cubic Y2O3, N_O-Ge_Y associate, charge -1, spin 1/2, on the Y site with 6 O at a mean 2.28 Å, about C1 symmetry, nucleus: O with 1 Ge at 1.95 Å and 3 Y at 2.31 to 2.48 Å, 1.95 Å from the atom with the most spin by DD-PBE0 on HSE06 geometries (remark: this charge is never the stable one) → ¹⁷O Fermi contact term -80.0 MHz, A_dip(¹⁷O) (A∥ = A_iso + 2A_dip) -15.3 MHz, ¹⁷O NQCC -4.97 MHz, integrated spin magnetization in the atom's Voronoi volume 0.102 electrons
rutile (TiO2), Os_Ti defect, charge +1, spin 3/2, about D2h symmetry, nucleus: O with 3 Ti at 1.95 to 1.96 Å, 4.08 Å from the atom with the most spin, mean of 8 alike by r2SCAN on HSE06 geometries (remark: in a test radical the isotropic part was over 25% off the all-electron value) → ¹⁷O Fermi contact term -0.24 MHz, A_dip(¹⁷O) (A∥ = A_iso + 2A_dip) -0.25 MHz
ordered Hf0.5Zr0.5O2 (space group Pc), O_i-Ta_Hf associate, polar orthorhombic phase, Hf and Zr in alternate (001) planes, charge -2, spin 1/2, about C1 symmetry, nucleus: O with 2 Zr at 2.01 to 2.17 Å and 1 Ta at 2.10 Å, 2.1 Å from the atom with the most spin by r2SCAN on HSE06 geometries (remark: in a test radical the isotropic part was over 25% off the all-electron value) → ¹⁷O Fermi contact term -2.48 MHz, A_dip(¹⁷O) (A∥ = A_iso + 2A_dip) -4.32 MHz
zircon-type HfSiO4, H_i-Ti_Hf associate, charge 0, spin 1/2, about C1 symmetry, nucleus: O with 1 Si at 1.62 Å, 1 Ti at 2.14 Å and 1 Hf at 2.23 Å, 2.14 Å from the atom with the most spin by HSE06 → ¹⁷O Fermi contact term 3.97 MHz, A_dip(¹⁷O) (A∥ = A_iso + 2A_dip) -1.75 MHz, integrated spin magnetization in the atom's Voronoi volume 0.015 electrons, s-orbital spin population in the atom's PAW sphere -0.001 electrons, l = 1 component of the spin population in the atom's PAW sphere 0.003 electrons
beta-Ga2O3 (space group C2/m), Be on Ga's site next to Be on Ga's site, charge -1, spin 1/2, on the Ga site with 4 O at a mean 1.84 Å and the Ga site with 4 O at a mean 1.84 Å, about Cs symmetry, nucleus: O with 1 Be at 1.64 Å and 2 Ga at 1.90 to 1.93 Å, 2.7 Å from the atom with the most spin, mean of 2 alike by HSE06 → ¹⁷O Fermi contact term -2.49 MHz, A_dip(¹⁷O) (A∥ = A_iso + 2A_dip) -3.96 MHz, ¹⁷O NQCC 4.84 MHz, η_Q 0.13, integrated spin magnetization in the atom's Voronoi volume 0.021 electrons, l = 1 component of the spin population in the atom's PAW sphere 0.018 electrons
monoclinic HfO2 (space group P21/c), Sc on Hf's site next to Zr on Hf's site, charge +1, spin 1, about C1 symmetry, nucleus: O with 1 Zr at 2.04 Å, 1 Hf at 2.07 Å and 1 Sc at 2.16 Å, 2.56 Å from the atom with the most spin by PBEsol on HSE06 geometries → ¹⁷O Fermi contact term -5.47 MHz, A_dip(¹⁷O) (A∥ = A_iso + 2A_dip) -11.3 MHz, ¹⁷O NQCC -2.64 MHz, integrated spin magnetization in the atom's Voronoi volume 0.151 electrons
rutile GeO2 (space group P42/mnm), Cr on Ge's site, charge +1, spin 1/2, about D2h symmetry, nucleus: O with 1 Cr at 1.88 Å and 2 Ge at 1.91 Å, 1.88 Å from the atom with the most spin, mean of 2 alike by DD-PBE0 on HSE06 geometries → ¹⁷O Fermi contact term 2.91 MHz, A_dip(¹⁷O) (A∥ = A_iso + 2A_dip) -2.21 MHz, ¹⁷O NQCC 5.93 MHz, integrated spin magnetization in the atom's Voronoi volume -0.028 electrons
MgO (space group Fm-3m), F on O's site next to Sc on Mg's site, charge +1, spin 1/2, about C2v symmetry, nucleus: O with 5 Mg at 2.04 to 2.13 Å and 1 Sc at 2.20 Å, 2.2 Å from the atom with the most spin, mean of 2 alike by HSE06 → ¹⁷O Fermi contact term 0.33 MHz, A_dip(¹⁷O) (A∥ = A_iso + 2A_dip) -4.78 MHz, ¹⁷O NQCC -0.49 MHz, η_Q 0.20, integrated spin magnetization in the atom's Voronoi volume 0.042 electrons, l = 1 component of the spin population in the atom's PAW sphere 0.012 electrons
alpha-Al2O3, Ta_i defect, charge -1, spin 1, about C1 symmetry, nucleus: O with 3 Al at 1.86 to 1.94 Å and 1 Ta at 2.14 Å, 2.14 Å from the atom with the most spin by PBEsol on HSE06 geometries (remark: this charge is never the stable one; the ground state is unsure) → ¹⁷O Fermi contact term 0.01 MHz, A_dip(¹⁷O) (A∥ = A_iso + 2A_dip) 2.98 MHz, ¹⁷O NQCC -1.34 MHz, integrated spin magnetization in the atom's Voronoi volume 0.098 electrons
B4 ZnO, Li_i-N_O associate, charge +1, spin 1/2, about Cs symmetry, nucleus: O with 4 Zn at 1.94 to 2.01 Å, 3.24 Å from the atom with the most spin, mean of 2 alike by r2SCAN on HSE06 geometries (remark: in a test radical the isotropic part was over 25% off the all-electron value) → ¹⁷O Fermi contact term -5.59 MHz, A_dip(¹⁷O) (A∥ = A_iso + 2A_dip) -6.62 MHz
zircon (ZrSiO4), V_Zr-F_O associate, charge 0, spin 1/2, about C1 symmetry, nucleus: O with 1 Si at 1.63 Å and 2 Zr at 2.13 to 2.29 Å, 2.84 Å from the atom with the most spin by r2SCAN on HSE06 geometries (remark: this charge is never the stable one; in a test radical the isotropic part was over 25% off the all-electron value) → ¹⁷O Fermi contact term -5.15 MHz, A_dip(¹⁷O) (A∥ = A_iso + 2A_dip) -5.01 MHz
alpha-quartz SiO2 (space group P3221), Li_i-Hf_Si associate, charge 0, spin 1/2, about C2 symmetry, nucleus: O with 2 Si at 1.60 to 1.62 Å, 4.03 Å from the atom with the most spin, mean of 2 alike by r2SCAN on HSE06 geometries (remark: this charge is never the stable one; in a test radical the isotropic part was over 25% off the all-electron value) → ¹⁷O Fermi contact term -4.73 MHz, A_dip(¹⁷O) (A∥ = A_iso + 2A_dip) -0.32 MHz